DFT results

InP, substitutional O on the P site, electrically neutral, paramagnetic with 1 unpaired e⁻ by r2SCAN => distance from O to In (the 4 nearest In) 2.31 Å, stretching force constant between O and In (the 4 nearest In) 2.4 eV/Å²